Simulation summary

Calculations on Li5Nb4O8 [F-43m] with PBE (remark: doubtful: the cells may differ in a second way, such as a distortion that only some of them made, so their differences needn't come from the stated change) yield an average nearest-neighbor distance ⟨dNN⟩ of 1.978 Å, an a of 8.662 Å and an average nearest-neighbor distance at the 6-coordinate Nb site of 2.196 Å.
Calculations on ordered In0.5Ga0.5S0.25Se0.75 [P3m1] (under biaxial strain of +2.4% in the (0001) plane, other dimensions fixed) with PBE+D3(BJ) yield an average nearest-neighbor distance ⟨dNN⟩ of 2.559 Å, a shortest bond length from S to its first coordination sphere of 2.454 Å and a distance from sulfur to the furthest atom in its first coordination sphere of 2.454 Å.
With r²SCAN, we obtain for Ge2HfTiO6 [Fm-3m] (on the lattice of Sn2HfTiO6) an average nearest-neighbor distance ⟨dNN⟩ of 2.141 Å and an average nearest-neighbor distance at the 12-coordinate Ge site of 2.836 Å.
With rVV10, we obtain for SnCl2 [C2/m] (in the VCl2 lattice) an average nearest-neighbor distance ⟨dNN⟩ of 2.731 Å and an average nearest-neighbor distance at the 6-coordinate Sn site of 2.734 Å.